formula  space group  system  theory  energy of substitution [eV]
PtPdSi2  P21/m, no. 11  silicon-site arsenic (site 1 of 2), -3% biaxial strain in the (010) plane (indexed on the ordered cell), 1 in 16  PET-OMAD-S (machine-learned potential)  0.9